Computed values

Crystal  Symmetry  Case  Theory  Remark  Result
Cs2PdTe2  Pbam, #55  -  HLE16  -  theoretical widest gap near the Fermi level 1.136 eV; theoretical gap between filled and empty levels 1.136 eV
Ba2CuZn3Sn4  P-4m2  neutral Zn vacancy (4-fold site), 30-atom cell  GGA-PBEsol  -  density of states within about 0.4 eV of the Fermi level 0.365 states/eV per atom
Au3In4Sb2(010) surface  Immm, #71  4.7 Å thin film  HSE  -  work function 4.50 eV
GaHf5Mn4(110) surface  P4/mmm, #123  6.7 Å thin film  BLYP  -  net magnetic moment 0.66 μB/atom
AlB2Mn2 MAB phase  -  Cr atom occupying an Al lattice site, sublattice concentration 1/5  GGA-PBEsol  -  substitution energy 1.12 eV
SrSc2FeO6  R-3  -  r²SCAN  -  density of states within about 0.4 eV of the Fermi level 0.276 states/eV per atom; spin polarisation near the Fermi level 99.74 %; largest spin moment on one atom 3.425 μB
Cl3CoK  -  thin film exposing the (10-10) face, thickness ≈ 12 Å, indices referred to the ordered cell, Cs substituted for the outermost K  PBEsol+DMFT  -  largest lasting moment of a d shell in the paramagnet 2.848 μB; largest instantaneous moment of a d shell 2.876 μB
MgAg2GeTe4  I-42m  (100) surface, 15.8 Å film  r2SCAN+SOC  doubtful: it includes the strain energy of another functional's geometry  surface energy 0.45 J/m2
MgO4Se(100) surface  I-4, #82  10.8 Å thin film  r²SCAN  -  surface energy 0.43 J/m2
Ti3Co5Al2  P4/mmm  (110) surface, 6.2 Å film  GGA-PBEsol  -  net magnetic moment 0.00 μB/atom
ordered Cd0.375Hg0.25Zn0.375S  P3m1, #156  neutral S monovacancy (site 3 of 8), 48-atom host supercell  GGA-PBEsol  -  theoretical widest gap near the Fermi level 0.726 eV; theoretical gap between filled and empty levels 0.726 eV
Ir3Cu  P4/mmm  Rh substituting for Ir (next to 12 Ir), 8.33% Rh  r²SCAN  -  lattice constant a 2.716 Å; lattice constant c 7.358 Å; mean distance from the doped site to its 12 nearest neighbours 2.690 Å; change in volume per atom -0.300 %